crystal	case	functional	remark	result
bilayer of GaSe-type GaInSe2 (Se-Ga-In-Se from the bottom) on ZrSe2 midway between AbC AbbA and AbC BccB stacking	stacking listed bottom to top, anions in uppercase, layers strained to a common in-plane lattice constant	DFT (LDA)	not checked against measurements	energy relative to AbC AbbA stacking 33.88 meV per unit cell; spacing of the atomic planes bounding the van der Waals gap 3.076 Å; change in electrostatic potential from the bottom vacuum to the top vacuum -185.7 mV
bilayer of GaSe-type Ga2SSe (S-Ga-Ga-Se from the bottom) on ZrS2 in AbC BccB stacking	stacking listed bottom to top, anions in uppercase, layers strained to a common in-plane lattice constant	r²SCAN+rVV10	not checked against measurements	energy relative to AbC AbbA stacking 12.53 meV per unit cell; spacing of the atomic planes bounding the van der Waals gap 3.157 Å; change in electrostatic potential from the bottom vacuum to the top vacuum 238.6 mV; interlayer shear mode of rigid layers 14.0 cm⁻¹; interlayer breathing mode of rigid layers 32.8 cm⁻¹; electron transfer from the bottom layer to the top layer -0.85 ×10¹² cm⁻²
bilayer of GaSe-type Ga2SeTe (Se-Ga-Ga-Te from the bottom) on SnSe2 in AbC CaaC stacking	stacking listed bottom to top, anions in uppercase, layers strained to a common in-plane lattice constant	r²SCAN+rVV10	not checked against measurements	energy relative to AbC AbbA stacking 82.81 meV per unit cell; spacing of the atomic planes bounding the van der Waals gap 3.925 Å; change in electrostatic potential from the bottom vacuum to the top vacuum 383.2 mV
monolayer AlS (GaSe type) on monolayer PtS₂, parallel-stacked, AbC BccB	stacking listed bottom to top, anions in uppercase, layers strained to a common in-plane lattice constant	rev-vdW-DF2	not checked against measurements	energy relative to AbC AbbA stacking 5.96 meV per unit cell; spacing of the atomic planes bounding the van der Waals gap 3.091 Å; change in electrostatic potential from the bottom vacuum to the top vacuum 140.4 mV; interlayer shear mode of rigid layers 17.9 cm⁻¹; interlayer breathing mode of rigid layers 36.4 cm⁻¹
bilayer of GaSe-type GaInS2 (S-In-Ga-S from the bottom) on PtSe2 with its upper layer shifted 1/6 of the cell's long diagonal from AbC CaaC stacking	labels start at the bottom plane, anions in upper case, common lattice imposed by strain, AbC AbbA falls at 1/3	r²SCAN+rVV10	not checked against measurements	energy relative to AbC AbbA stacking 45.47 meV per unit cell; spacing of the atomic planes bounding the van der Waals gap 3.494 Å; change in electrostatic potential from the bottom vacuum to the top vacuum 440.3 mV
bilayer of GaSe-type Ga2SSe (Se-Ga-Ga-S from the bottom) on HfS2 midway between AbC AbbA and AbC BccB stacking	stacking listed bottom to top, anions in uppercase, layers strained to a common in-plane lattice constant	HSE06-D3(BJ) on r²SCAN+rVV10 geometries	not checked against measurements; sensitive to the layer spacing, which this method didn't relax	energy relative to AbC AbbA stacking 26.54 meV per unit cell